Computed values

We ran DFT (PBE) on GeSc₂SeTe₃ (space group Imm2, no. 44) and found that its V/N is 28.1 Å³/atom.
We ran PET-OMat-S (machine-learned potential) on ScIn2Al3N6 (space group P31m) and found that its S-wave velocity of the polycrystalline material is 3.973 km s⁻¹ and its Debye temperature (elastic) is 560.7 K.
We ran LAK on RuO₂ (space group P4₂/mnm, no. 136) and found that its electronic density of states near the Fermi level (within about 0.4 eV) is 0.559 states/eV per atom.
We ran DFT (PBEsol) on Zr2PtNi (space group Amm2) and found that its min. optical phonon freq. at Γ (imag. as negative) is 116.9 cm-1.
When TiO₂ (space group P3₁21, no. 152) is calculated with DFT (PBEsol), the formation energy from the elements is -3.04 eV atom⁻¹. In the lab, TiO2 (phase not stated) shows a formation enthalpy of -939.7 kJ/mol (298.15 K).
We ran PBE+D3(BJ) on W₂MoS₅Se (space group Cm, no. 8) and found that its average spacing between adjacent layers is 6.090 Å.
When a sheet of GeBiSbSe4 is calculated with DFT (PBEsol) (remark: doubtful), the EA is 5.00 eV.
We ran PET-OMAD-S (machine-learned potential) on a neutral mercury vacancy defect in Cd₂HgTe₃ (space group I4̄m2, no. 119) (30-atom supercell, referenced to the pure elements) and found that its ΔE_f is 1.61 eV.
When copper substituting for tin in SnPb₃O₄ (space group I4mm, no. 107) (1 out of 4) is calculated with optB88-vdW, the net μ_spin per cell is 1 μ_B and the maximum local spin moment is 0.486 μ_B.
When a (101̄0)-oriented ZrN surface (space group P6₃/mmc, no. 194) (t_film = 8.3 Å) is calculated with DFT (LDA) (remark: doubtful: it includes the strain energy of another functional's geometry), the surface formation energy is 2.55 J m⁻².
We ran PET-MAD-S 1.6 (machine-learned potential) on Nb₄TaC₅ (space group Amm2, no. 38) and found that its bulk modulus is 231 GPa.
When Na₆Li₂HfO₆ (space group P1, no. 1) is calculated with SevenNet-0 (machine-learned potential) (remark: doubtful: the cell and its end members may not have kept one structure), the ΔE_mix vs. R3̄ Li₈HfO₆ and R3̄ Na₈HfO₆ is -8.681 meV/atom.
When NaLi2Sc3N3Cl3 (space group Cm) is calculated with PET-MAD-S 1.6 (machine-learned potential), the bulk modulus is 69 GPa.
When a (110)-oriented TiTaSi₄ surface (space group F222, no. 22) (t_film = 8.2 Å) is calculated with DFT (LDA), the electronic density of states near the Fermi level (within about 0.2 eV) is 0.534 states/eV per atom.
When a (110)-oriented CsKF₂ surface (space group P4/mmm, no. 123) (t_film = 8.6 Å) is calculated with DFT (PBEsol), the valence band maximum below the vacuum level is 5.28 eV.
When germanium substituting for aluminum (4-fold site) in theta-Al₂O₃ (space group C2/m, no. 12) (8.33% Ge substitution) is calculated with PBE+D3(BJ), the net μ_spin per cell is 0.969 μ_B and the maximum local spin moment is 0.333 μ_B.